Simulation summary

Au4Be3 in R3, No. 146; r²SCAN; net magnetic moment: 0.00 μB/atom
MoB2S4 in P6_3/mmc, No. 194; r²SCAN+rVV10; density: 3.75 g/cm³; energy above competing phases: 13 meV/atom; cohesive energy: 5.11 eV/atom
SnTa2O6 in C2/c; G0W0@r²SCAN; calculated excess of the least direct gap over the band gap by G0W0, before the exciton: 0.03 eV
V2Si4O11 in P1, temperature: 300; r²SCAN+U; share of the heat-carrying phonons' scattering that is by four-phonon collisions at 300 K by the Boltzmann equation in r2SCAN+U: 16.8 %; free path beyond which half of the heat is carried at 300 K by the Boltzmann equation in r2SCAN+U: 28.8 nm
ScBr2Cl in C2/m, No. 12; r²SCAN+D4; net magnetic moment: 0.00 μB/atom
PbCrO4 in I41/a, (112) surface, no spin; r²SCAN; surface energy: 0.35 J/m2
copper(II) tantalate in Pbcn, No. 60, temperature: 300; Boltzmann equation in r²SCAN+U; mean width of the phonons, as a share of their frequency, in r2SCAN+U at 300 K: 1.6 %; share of the lattice thermal conductivity that is tunnelling between modes at 300 K by the Boltzmann equation in r2SCAN+U: 9.72 %
Ca7(CN2)3F8 in R-3m, No. 166; r²SCANh; formation energy: -2.65 eV/atom